Simulation summary

compound  space group  functional  calculated minimum vertical band gap [eV]
Ge1 O4 Zr1  Pmmn, No. 59  LDA  1.290